DFT results

formula; symmetry; method; remark; result
LiUPuSe4; Imma; r²SCAN+rVV10; -; "magnetization 0.40 T; electron spin polarisation at εF 100 %"
MnCo2InC; P4/mmm, no. 123; r2SCAN; -; "manganese 3d occupation number per atom 5.7; manganese 3d band centre (filled states only, Fermi level at zero) -2.72 eV; cobalt 3d occupation number per atom 7.7; cobalt 3d band centre (filled states only, Fermi level at zero) -2.53 eV; indium 5s occupation number per atom 1.3; indium 5s band centre (filled states only, Fermi level at zero) -6.98 eV"
La8GeAs3Se4; R-3m; r²SCAN+rVV10; metallic, and in good metals electrons carry most of the heat; "r²SCAN Wiedemann-Franz electronic thermal conductivity κel at 300 K 32 W/m·K; Pugh's ductility index (B/G) 1.73; longitudinal speed of sound 4.53 km/s; transverse sound velocity 2.59 km/s; mean sound speed 2.88 km/s; Debye temperature TD 279 K; glass limit of κ_lat 0.57 W/m·K"
IrPd2Pt6; C2/m, no. 12; r2SCAN; -; volume per atom 15 Å³/atom
PtGa2Al8; C2/m, no. 12; r2SCAN; -; "aluminum 3p occupation number per atom 2.0; aluminum 3p band centre (filled states only, Fermi level at zero) -4.32 eV"
Ca3OsN3; P63/m, no. 176; r2SCAN; -; "osmium 5d occupation number per atom 6.1; osmium 5d band centre (filled states only, Fermi level at zero) -4.66 eV; nitrogen 2p occupation number per atom 4.4; nitrogen 2p band centre (filled states only, Fermi level at zero) -4.44 eV"
Nb6AlSn; Pm-3, no. 200; r2SCAN; -; D(EF) with spin-orbit interaction 1.31 per eV per atom
LaBi2O6; P-31m, no. 162; r2SCAN; -; "modulus of rigidity (G) 42.2 GPa; Young modulus 112 GPa; Poisson's coefficient ν 0.33; calculated density 7.51 g/cm^3; incompressibility K 102 GPa; universal elastic anisotropy (AU) 0.77"
Na6RhF12; P-1; r2SCAN; -; effective mass of electrons at an angle of 4° to [101] 10 m0
Mg5Ga4Sn; P4/mmm; r2SCAN; -; "imaginary part of the interband dielectric function at 3 eV 8.5; imaginary part of the interband dielectric function at 5 eV 2.0"
C22H8F8; P-1, no. 2; r²SCAN+rVV10 shifted to the HSE06 gap; -; "direct absorption onset at α = 1 μm⁻¹ 3.58 eV; calculated absorption threshold measured from the band-gap energy 0.15 eV; direct absorption onset at α = 10 μm⁻¹ 3.63 eV; coefficient of direct absorption for 589 nm light 0.00 per μm; limiting efficiency of a 0.5-micrometre-thick solar cell based on the direct absorption spectrum 0.8 %"
C13H9FN2O4; P21, no. 4; r²SCAN+rVV10 shifted to the HSE06 gap; -; "direct absorption onset at α = 1 μm⁻¹ 4.68 eV; calculated absorption threshold measured from the band-gap energy 0.54 eV; direct absorption onset at α = 10 μm⁻¹ 4.93 eV; coefficient of direct absorption for 589 nm light 0.00 per μm; limiting efficiency of a 0.5-micrometre-thick solar cell based on the direct absorption spectrum 0.0 %"
C16H14F6N4O6S2Te2; P-1, no. 2; r²SCAN+rVV10; -; "carbon 2p occupation number per atom 2.6; centre of gravity of the occupied C 2p states with respect to the top of the valence band -5.12 eV; hydrogen 1s occupation number per atom 0.7; centre of gravity of the occupied H 1s states with respect to the top of the valence band -5.37 eV; oxygen 2p occupation number per atom 4.8; centre of gravity of the occupied O 2p states with respect to the top of the valence band -3.11 eV"
ZrTaB3; Cmcm; r2SCAN; -; "electric field gradient Vzz at Zr 3.45 ×10²¹ V/m²; Zr-site field-gradient asymmetry parameter 0.25; magnitude of the Zr quadrupole coupling constant 14.7 MHz; highest-frequency Zr NQR line 4.35 MHz; electric field gradient Vzz at Ta 13.2 ×10²¹ V/m²; Ta-site field-gradient asymmetry parameter 0.42"
Hf4SnGe; P4/mcc; r2SCAN; -; "real part of the dielectric constant at a wavelength of 633 nm 5.3; Im(ε) at 633 nm 15"
LaPtAlSi2; I4mm; r2SCAN; -; "electric field gradient Vzz at La 3.54 ×10²¹ V/m²; La-site field-gradient asymmetry parameter 0.00; magnitude of the La quadrupole coupling constant 17.6 MHz; highest-frequency La NQR line 3.78 MHz; electric field gradient Vzz at Al -2.27 ×10²¹ V/m²; Al-site field-gradient asymmetry parameter 0.00"